crystal	space group	case	theory	cell volume per atom [Å³/atom]
Zr3Se2	I4/mmm	external pressure of 4.5 GPa	r²SCAN+D3(BJ)-ATM	20.4
Pb5S2Se2Te	C2/m	-	PET-MAD-S 1.6 (machine-learned potential)	29.5
TaW4MoAs6	P3m1	uniaxial [0001] strain of +1.6%	SevenNet-0 (machine-learned potential)	18.0
Ti3MoAl2	P4/mmm	external pressure of 4 GPa	r2SCAN	15.6